{"compound": "Ra2FePaO6", "space_group": "Fm-3m", "method": "r²SCAN+U", "calculated energy gap [eV]": 2.56}
{"compound": "La2AuAl3", "space_group": "Fmmm", "method": "r2SCAN meta-GGA", "average interband ε₂ between 800 and 2500 nm": 29}
{"compound": "Zr3AlN", "space_group": "Cmcm", "method": "r2SCAN meta-GGA", "average QTAIM charge of Zr [e]": 1.17, "average QTAIM charge of Al [e]": -1.55, "average QTAIM charge of N [e]": -1.96}
{"compound": "C13H16BF2NO3", "space_group": "P1", "method": "r²SCAN+rVV10", "electron effective mass me* along the a direction [m0]": 2.4}
{"compound": "Sr4RuNbO8", "space_group": "Cmmm", "method": "r2SCAN meta-GGA", "c-axis hole effective mass [m0]": 1.2, "hole effective mass along a [m0]": 1.3}
{"compound": "Sc3Hf2Sb3", "space_group": "P63/mcm", "method": "r2SCAN meta-GGA", "mean atomic volume [Å³/atom]": 22.4}
{"compound": "CaRu2C2", "space_group": "Fddd", "method": "r2SCAN meta-GGA", "number of electrons in occupied 4d states per Ru atom": 6.9, "band center ε_4d − EF of occupied Ru states [eV]": -3.52, "number of electrons in occupied 2p states per C atom": 3.2, "band center ε_2p − EF of occupied C states [eV]": -5.11}
{"compound": "Zr5Zn3", "space_group": "Cmmm", "method": "r2SCAN meta-GGA", "reflectance at 450 nm [%]": 51, "reflectance at 550 nm [%]": 56, "reflectance at 633 nm [%]": 61, "reflectance at 650 nm [%]": 61}
{"compound": "C9H15F3O3", "space_group": "P63", "method": "r²SCAN+rVV10", "nearest-neighbour bond length d(C–H) [angstrom]": 1.09, "nearest-neighbour bond length d(C–F) [angstrom]": 1.41, "nearest-neighbour bond length d(C–O) [angstrom]": 1.41}
{"compound": "ordered In0.5Ga0.5Sn3", "space_group": "P4/mmm", "method": "r2SCAN meta-GGA", "calculated Eg^SOC [eV]": 0.00}
{"compound": "β-MoO3", "space_group": "P21/c", "method": "r2SCAN meta-GGA", "elastic stiffness constant C46 [GPa]": 8.7}
{"compound": "Na2PbCuF6", "space_group": "P21/c", "method": "r²SCAN+U", "number of electrons in occupied 6s states per Pb atom": 1.9, "occupied Pb 6s band center relative to the valence band maximum [eV]": -4.90, "number of electrons in occupied 6p states per Pb atom": 0.7, "occupied Pb 6p band center relative to the valence band maximum [eV]": -3.62, "number of electrons in occupied 3d states per Cu atom": 9.1, "occupied Cu 3d band center relative to the valence band maximum [eV]": -3.21}